compound; symmetry; system; method; remark; isotropic ¹¹⁹Sn hyperfine coupling a [MHz]; axial ¹¹⁹Sn hyperfine coupling b (A∥ = a + 2b) [MHz]
rutile SnO2; P42/mnm; Ga on Sn's site, charge 0, spin 1/2, about C2v symmetry, nucleus: Sn with 6 O at 2.05 to 2.08 Å, 4.19 Å from the atom with the most spin, mean of 4 alike; DD-PBE0 on HSE06 geometries; the isotropic part lacks core polarization; 8.46; -0.39